Calculated properties

PBEsol0 run on Hf2TiVO8 in Pm, neutral O vacancy (site 6 of 8), 24-atom cell finished: calculated gap between filled and empty levels = 2.044 eV, net spin moment of the cell = 2 μB, largest spin moment on one atom = 0.737 μB
optB88-vdW run on Cd5HgS2Se4 in P3m1 finished: calculated gap between filled and empty levels = 0.190 eV
PBEsol run on zinc silicon nitride in No. 160, C_N (next to 1 Si), doped with 25% carbon, biaxially strained by -1.2% in the ordered crystal's own (0001) plane finished: calculated gap between filled and empty levels = 0.000 eV
revPBE+D3(BJ) run on Bi2InSbS2Te4, neutral Bi_S (next to 3 Bi, 2 In and 1 Sb) in a sheet, supercell of 20 atoms finished: calculated gap between filled and empty levels = 0.000 eV
PBEsol run on In5P4As in No. 8, neutral Cu_i, supercell of 30 atoms finished: calculated gap between filled and empty levels = 0.000 eV
PBE0 run on cesium dichloroiodide in No. 166, Te_I, 1 out of 8 finished: calculated gap between filled and empty levels = 1.733 eV, net spin moment of the cell = 1 μB, largest spin moment on one atom = 0.460 μB
PBE run on SnSi2Ge3 in No. 156, neutral Si_Sn (site 1 of 2), supercell of 36 atoms finished: calculated gap between filled and empty levels = 0.021 eV
HSE06@PBE run on Ge3Si3N8 in P-6, C substituting for N (next to 1 Ge and 2 Si), 1 in 24 finished: calculated gap between filled and empty levels = 2.139 eV, net spin moment of the cell = 1 μB, largest spin moment on one atom = 0.235 μB
PBE run on Co3Sn2S2 in R-3m finished: calculated gap between filled and empty levels = 0.000 eV
PBE run on InGaAs2 in P3m1, Se substituting for As (next to 1 Ga and 3 In), 1 in 18 finished: calculated gap between filled and empty levels = 0.000 eV
LAK run on In4N3P in No. 215 finished: calculated gap between filled and empty levels = 0.000 eV
LDA run on In2AlSb2As in No. 156, Cd_In (next to 3 As and 1 Sb), dopant: Cd, 25% finished: calculated gap between filled and empty levels = 0.000 eV
LAK run on SnGe9Si2 in No. 156, Bi_Sn, 1 out of 4 finished: calculated gap between filled and empty levels = 0.000 eV
PBE run on CdHgSe2 in No. 160 finished: calculated gap between filled and empty levels = 0.000 eV
LDA run on Ge3Sc2Se3Te3 in No. 2 finished: calculated gap between filled and empty levels = 0.000 eV
GFN1-xTB (tight binding) run on SiGe7 in No. 38, neutral v_Ge (site 4 of 5), supercell of 32 atoms finished: calculated gap between filled and empty levels = 0.000 eV